Calculated properties

Task: estimate the DFT-r2SCAN result for orthorhombic AlAg$_2$ZnBa$_4$ (Pmm2, no. 25).
Answer: avg. distance from Ag to its 2 NNs 2.655 Å

Task: estimate the DFT-HSE06 result for Ag3InP2O8 (C2/m).
Answer: avg. distance from Ag to its 2 NNs 2.349 Å

Q: What does DFT-r2SCAN give for triclinic Au$_3$Ag$_5$O$_8$ (P$\bar{1}$, no. 2)?
A: The avg. distance from Ag to its 2 NNs is 2.039 Å.